## α-quartz silicon(IV) oxide, C–Cu complex (C$_\text{O}$–Cu$_\text{i}$), charge +1, spin 1, about C1 symmetry, nucleus: O with 2 Si at 1.64 to 1.68 Å and 1 Cu at 2.05 Å, 2.6 Å from the atom with the most spin
PBEsol on HSE06 geometries results
remark: the ground state is unsure
isotropic ¹⁷O HFCC: -21.8 MHz
¹⁷O dipolar hyperfine coupling T (A∥ = a$_{iso}$ + 2T): -6.83 MHz
N↑ − N↓ in the atom's Voronoi cell: 0.085 electrons